{"compound": "bare GaN(10-10)", "system": "surface Ga atom (bonded to 3 N, and to C of the adsorbate; 0.2 Å above the adsorbate-free surface's top heavy atom) beside reacted SiMe3(NMe2) (split into C4H12NSi (on Ga and N) and CH3 (on Ga)), coverage 1.01 per nm²", "method": "PBEsol ΔSCF on r²SCAN+rVV10 geometries", "remark": "its lab check passed, but had no case like this; its calibration, in a metal, may not carry over; other products may be lower", "Ga 2p3/2 core-level binding energy (CLBE, from the surface's pre-adsorption vacuum level, aligned to one measured peak) [eV]": 1121.85}